Calculated properties

Formula  Symmetry  Case  Functional  Remark  Energy of substitution [eV]
trigonal Y3Al4Ge2  P31m, #157  As-for-Ge substitution, 1 in every 6 substituted  vdW-DF2  doubtful: it includes the strain energy of another functional's geometry  -0.29
orthorhombic Fe3PdNi4  Pmma, #51  Ru-for-Fe substitution (site 3 of 3), 1 in every 12 substituted  r²SCAN  -  0.65
tetragonal NbIr4Al5  P4/mmm, #123  Ge-for-Al substitution (site 3 of 3), 1 in every 20 substituted  HSE  -  2.69
cinnabar-type HgSe  P3221, #154  Na-for-Hg substitution, 1 in every 12 substituted  r²SCAN  -  -0.65
trigonal HfZrC  P3m1, #156  O-for-C substitution, 1 in every 9 substituted  HSE  -  -3.13
2H epsilon-GaSe  -  In-for-Se substitution (site 2 of 2), 1 in every 16 substituted  rVV10  doubtful  2.56
tetragonal Pd5InSe  P4/mmm, #123  Sc-for-In substitution, 1 in every 4 substituted  SG4  -  -1.44
M'-type GdTaO4  -  Ru-for-Ta substitution, 1 in every 4 substituted  SOGGA  doubtful: it includes the strain energy of another functional's geometry  7.73